Formula & Case & Theory & Remark & Thermochemical threshold energy at 0 K [eV] \\
\hline
gas-phase dissociative ionization e⁻ + SnH(NMe2) → SnH⁺ + NMe2 + 2 e⁻ & - & CCSD(T)//ωB97X-D3(BJ) & not checked against measurements & 10.09 \\
gas-phase dissociative ionization e⁻ + SnH2Et2 → SnH2Et⁺ + C2H5 + 2 e⁻ & - & PBE0-D3(BJ)//ωB97X-D3(BJ) & not checked against measurements & 9.61 \\
gas-phase ion-pair dissociation e⁻ + GeH(OH) → Ge(OH)⁺ + H⁻ + e⁻ & - & B2GP-PLYP-D3(BJ)//ωB97X-D3(BJ) & not checked against measurements & 9.09 \\
dissociative electron attachment to gas-phase GeH(NH$_{2}$) forming NH$_{2}$⁻ and GeH & - & B2GP-PLYP-D3(BJ)//ωB97X-D3(BJ) & not checked against measurements & 3.11 \\
gas-phase dissociative ionization e⁻ + AlH2(OiPr) → AlH(OiPr)⁺ + H + 2 e⁻ & - & PBE0-D3(BJ)//ωB97X-D3(BJ) & not checked against measurements & 10.16 \\
CH$_{3}$CHCH + H⁻ channel of DEA to gaseous C$_{3}$H$_{6}$ & parent molecule: propene & B2GP-PLYP-D3(BJ)//ωB97X-D3(BJ) & not checked against measurements & 4.17 \\
gas-phase electron-impact dissociative ionization e + AsOCl$_{2}$ → AsCl$_{2}$⁺ + O + 2e & - & PBE0-D3(BJ)//ωB97X-D3(BJ) & not checked against measurements & 11.91 \\
the gas-phase dissociative electron attachment e⁻ + InH(NH2)2 → InH(NH2)⁻ + NH2 & - & CCSD(T)//ωB97X-D3(BJ) & not checked against measurements; a structure keeps a stray imaginary mode & 1.63 \\